rhombohedral InAl3P2As2 (space group #160), P = 4 GPa by r²SCAN => static permittivity 10.2
orthorhombic BeCd4Se3Te2 (space group #44), P = 3 GPa by GGA-PBEsol => volume 26.5 Å³/atom
orthorhombic Hf2CoN (space group #63) by PET-OMat-S (machine-learned potential) (remark: doubtful: the cell is unstable against strain in DFT) => bulk modulus 180 GPa
tetragonal KHCl2 (space group #140) by HSE06+BSE => refractive index at 589 nm with excitons 1.782